Simulation summary

- Cs2SiH6 (Fm-3m), (110) surface, 11.8 Å film: LDA EA 2.34 eV